Q: What does PBEsol give for W self-diffusion along the coincidence interface of W(110) with Al-terminated α-Al2O3(0001) (matched at 11:4 surface cells, rotated by 7.1°, Al2O3 strained by 3% and -3.4%) (remark: the same calculation in r2SCAN missed its lab check; an idealized interface; metastable, as the host can rebuild around the defect; the cell's two interfaces act on each other across the thin layer)?
A: The total activation energy for diffusion along [-111] is 2.71 eV and the total activation energy for diffusion along [1-12] is 2.71 eV.

Q: What does PBEsol give for gold diffusion along the CSL heterointerface of Rh(111) and Al-terminated α-phase Al2O3(0001) (surface cell ratio 3:1, misorientation 30°, ε1 = -2.2% and ε2 = -2.2% in Al2O3) (remark: the same calculation in r2SCAN missed its lab check; an idealized interface; the cell's two interfaces act on each other across the thin layer)?
A: The total activation energy for diffusion along [-101] is 2.73 eV, the total activation energy for diffusion along [1-21] is 2.73 eV, the minimum activation energy over directions, referenced to bulk diffusion is -1.08 eV and the difference between grain-boundary and bulk activation energies plus segregation energy (lowest-barrier direction) is -1.32 eV.

Q: What does RPBE give for Zn diffusion along the Σ5 (001) twist grain boundary in fcc Cu (remark: the same calculation in r2SCAN missed its lab check)?
A: The total activation energy for diffusion along [310] is 0.75 eV, the total activation energy for diffusion along [-130] is 0.74 eV, the minimum activation energy over directions, referenced to bulk diffusion is -0.90 eV and the difference between grain-boundary and bulk activation energies plus segregation energy (lowest-barrier direction) is -1.01 eV.

Task: estimate the r²SCAN result for Al diffusion along the coincidence interface of Ru(0001) with Ti-terminated TiN(111) (surface cell ratio 16:13, misorientation 13.9°, ε1 = 0.3% and ε2 = 0.3% in TiN) (remark: this method missed its lab check; an idealized interface).
Answer: total activation energy for diffusion along [2-1-10] 3.70 eV, total activation energy for diffusion along [01-10] 3.70 eV, minimum activation energy over directions, referenced to bulk diffusion -1.05 eV and difference between grain-boundary and bulk activation energies plus segregation energy (lowest-barrier direction) -1.33 eV

Task: estimate the r²SCAN result for H diffusion along the coincidence interface of Mo(110) with N-terminated wurtzite AlN(000-1) (surface cell ratio 6:5, misorientation 19.5°, ε1 = 1.4% and ε2 = -0.6% in AlN) (remark: this method missed its lab check; an idealized interface).
Answer: total activation energy for diffusion along [-111] 0.71 eV, total activation energy for diffusion along [1-12] 0.71 eV, minimum activation energy over directions, referenced to bulk diffusion 0.54 eV and difference between grain-boundary and bulk activation energies plus segregation energy (lowest-barrier direction) -0.03 eV

Q: What does PBEsol give for Si diffusion along the Σ5 (310)[001] symmetric tilt grain boundary in bcc W (remark: the same calculation in r2SCAN missed its lab check)?
A: The total activation energy for diffusion along [001] is 2.31 eV, the total activation energy for diffusion along [1-30] is 2.31 eV, the minimum activation energy over directions, referenced to bulk diffusion is -2.66 eV and the difference between grain-boundary and bulk activation energies plus segregation energy (lowest-barrier direction) is -3.62 eV.

Task: estimate the PBEsol result for bulk diffusion of W in Ru (remark: the same calculation in r2SCAN missed its lab check).
Answer: activation energy for diffusion (including any defect formation energy) 5.56 eV

Q: What does RPBE give for O diffusion along the Σ9 (221)[1-10] STGB in bcc Mo (remark: the same calculation in r2SCAN missed its lab check)?
A: The total activation energy for diffusion along [1-10] is 1.32 eV and the total activation energy for diffusion along [11-4] is 1.75 eV.

Q: What does r²SCAN give for B diffusion along the coincidence interface of Rh(111) with Ta-terminated WC-type TaN(0001) (matched at 16:13 surface cells, rotated by 13.9°, TaN strained by 1.5% and 1.5%) (remark: this method missed its lab check; an idealized interface)?
A: The total activation energy for diffusion along [-101] is 1.90 eV, the total activation energy for diffusion along [1-21] is 1.90 eV, the minimum activation energy over directions, referenced to bulk diffusion is -0.27 eV and the difference between grain-boundary and bulk activation energies plus segregation energy (lowest-barrier direction) is -0.54 eV.

Task: estimate the PBEsol result for Mg diffusion along the coincidence interface of Mo(001) with TiN(001) (matched at 8:9 surface cells, rotated by 45°, TiN strained by -0.7% and -0.7%) (remark: the same calculation in r2SCAN missed its lab check; an idealized interface).
Answer: total activation energy for diffusion along [010] 2.37 eV, total activation energy for diffusion along [-100] 2.37 eV, minimum activation energy over directions, referenced to bulk diffusion -1.78 eV and difference between grain-boundary and bulk activation energies plus segregation energy (lowest-barrier direction) -2.59 eV

Q: What does r²SCAN give for C diffusion along the coincidence interface of Cu(111) with N-terminated TiN(111) (matched at 4:3 surface cells, rotated by 30°, TiN strained by -2.4% and -2.4%) (remark: this method missed its lab check; an idealized interface)?
A: The total activation energy for diffusion along [-101] is 1.06 eV, the total activation energy for diffusion along [1-21] is 1.06 eV, the minimum activation energy over directions, referenced to bulk diffusion is -0.10 eV and the difference between grain-boundary and bulk activation energies plus segregation energy (lowest-barrier direction) is -0.15 eV.

Q: What does PBEsol give for carbon grain-boundary diffusion along the CSL Σ5 (310)[001] symmetric tilt boundary in face-centred cubic gold (remark: the same calculation in r2SCAN missed its lab check)?
A: The total activation energy for diffusion along [001] is 0.47 eV, the total activation energy for diffusion along [1-30] is 0.62 eV, the minimum activation energy over directions, referenced to bulk diffusion is -0.05 eV and the difference between grain-boundary and bulk activation energies plus segregation energy (lowest-barrier direction) is -1.07 eV.

Task: estimate the r²SCAN result for Mo diffusion in the Σ9 symmetric tilt grain boundary of fcc Rh with (221) boundary plane and [1-10] tilt axis (remark: this method missed its lab check).
Answer: total activation energy for diffusion along [1-10] 2.50 eV, total activation energy for diffusion along [11-4] 2.54 eV, minimum activation energy over directions, referenced to bulk diffusion -1.43 eV and difference between grain-boundary and bulk activation energies plus segregation energy (lowest-barrier direction) -1.60 eV

Q: What does RPBE give for S diffusion along the coincident-site Ir(111)/SiO2(0001) heterointerface (O-terminated α-quartz SiO2) (surface cell ratio 13:4, misorientation 13.9°, ε1 = -0.4% and ε2 = -0.4% in SiO2) (remark: the same calculation in r2SCAN missed its lab check; an idealized interface)?
A: The total activation energy for diffusion along [-101] is 1.77 eV, the total activation energy for diffusion along [1-21] is 1.77 eV, the minimum activation energy over directions, referenced to bulk diffusion is -0.86 eV and the difference between grain-boundary and bulk activation energies plus segregation energy (lowest-barrier direction) is -3.74 eV.

Q: What does r²SCAN give for H diffusion along the symmetrical [1-10] tilt boundary (Σ = 3, (112) boundary plane) in face-centred cubic Al (remark: this method missed its lab check)?
A: The total activation energy for diffusion along [1-10] is 0.13 eV, the total activation energy for diffusion along [11-1] is 0.29 eV, the minimum activation energy over directions, referenced to bulk diffusion is -0.09 eV and the difference between grain-boundary and bulk activation energies plus segregation energy (lowest-barrier direction) is -0.43 eV.

Q: What does PBEsol give for rhenium grain-boundary diffusion along the CSL Σ5 (310)[001] symmetric tilt boundary in face-centred cubic iridium (remark: the same calculation in r2SCAN missed its lab check)?
A: The total activation energy for diffusion along [001] is 2.75 eV.

Task: estimate the PBEsol result for O diffusion along the coincidence interface of Rh(111) with TiN(001) (surface cell ratio 16:11, misorientation 4.3°, ε1 = 2.4% and ε2 = -0.8% in TiN) (remark: the same calculation in r2SCAN missed its lab check; an idealized interface).
Answer: total activation energy for diffusion along [-101] 1.55 eV, total activation energy for diffusion along [1-21] 1.55 eV, minimum activation energy over directions, referenced to bulk diffusion 0.07 eV and difference between grain-boundary and bulk activation energies plus segregation energy (lowest-barrier direction) -2.02 eV

Task: estimate the RPBE+D4 result for C diffusion along the coincidence interface of Mo(110) with two sheets of graphene (16:22 surface unit cell match, twist angle 6.2°, graphene strain -0.1% and -2.6%) (remark: the same calculation in r2SCAN missed its lab check; an idealized interface; its electronic state is unsure; its dispersion energy is unsure; some host atoms leave their sites in the lowest form).
Answer: total activation energy for diffusion along [-111] 1.50 eV, total activation energy for diffusion along [1-12] 1.50 eV, minimum activation energy over directions, referenced to bulk diffusion 0.20 eV and difference between grain-boundary and bulk activation energies plus segregation energy (lowest-barrier direction) -1.19 eV

Task: estimate the RPBE result for F diffusion along the coincidence interface of Cu(111) with bcc Ta(110) (commensurate 14:10 supercell, rotated 10.2°, with Ta strained 3.1%/-2.7%) (remark: the same calculation in r2SCAN missed its lab check; an idealized interface).
Answer: total activation energy for diffusion along [-101] 1.09 eV, total activation energy for diffusion along [1-21] 1.09 eV, minimum activation energy over directions, referenced to bulk diffusion 0.05 eV and difference between grain-boundary and bulk activation energies plus segregation energy (lowest-barrier direction) -1.43 eV

Task: estimate the RPBE result for Al interfacial diffusion along the coincidence boundary between Rh(111) and 3C-SiC(111) terminated by Si (surface cell ratio 4:3, misorientation 30°, ε1 = 0.7% and ε2 = 0.7% in SiC) (remark: the same calculation in r2SCAN missed its lab check; an idealized interface).
Answer: total activation energy for diffusion along [-101] 2.78 eV, total activation energy for diffusion along [1-21] 2.78 eV, minimum activation energy over directions, referenced to bulk diffusion -0.43 eV and difference between grain-boundary and bulk activation energies plus segregation energy (lowest-barrier direction) -0.50 eV

Task: estimate the r²SCAN result for O diffusion in bulk bcc Ta (remark: this method missed its lab check).
Answer: activation energy for diffusion (including any defect formation energy) 1.07 eV

Q: What does rev-vdW-DF2 give for C diffusion along the coincidence interface of Cu(111) with two sheets of graphene (12:13 surface unit cell match, twist angle 16.1°, graphene strain -1.5% and -1.5%) (remark: the same calculation in r2SCAN missed its lab check; an idealized interface)?
A: The total activation energy for diffusion along [-101] is 0.41 eV, the total activation energy for diffusion along [1-21] is 0.41 eV, the minimum activation energy over directions, referenced to bulk diffusion is -0.67 eV and the difference between grain-boundary and bulk activation energies plus segregation energy (lowest-barrier direction) is -0.86 eV.

Task: estimate the r²SCAN result for F diffusion along the coincidence interface of Rh(111) with N-terminated wurtzite AlN(000-1) (matched at 4:3 surface cells, rotated by 30°, AlN strained by -0.1% and -0.1%) (remark: this method missed its lab check; an idealized interface).
Answer: total activation energy for diffusion along [-101] 1.54 eV, total activation energy for diffusion along [1-21] 1.54 eV, minimum activation energy over directions, referenced to bulk diffusion -0.92 eV and difference between grain-boundary and bulk activation energies plus segregation energy (lowest-barrier direction) -2.94 eV

Task: estimate the PBEsol result for C interfacial diffusion along the coincidence boundary between Ir(111) and 3C-SiC(111) terminated by Si (surface cell ratio 4:3, misorientation 30°, ε1 = 1.9% and ε2 = 1.9% in SiC) (remark: the same calculation in r2SCAN missed its lab check; an idealized interface).
Answer: total activation energy for diffusion along [-101] 1.42 eV, total activation energy for diffusion along [1-21] 1.42 eV, minimum activation energy over directions, referenced to bulk diffusion -0.32 eV and difference between grain-boundary and bulk activation energies plus segregation energy (lowest-barrier direction) -1.02 eV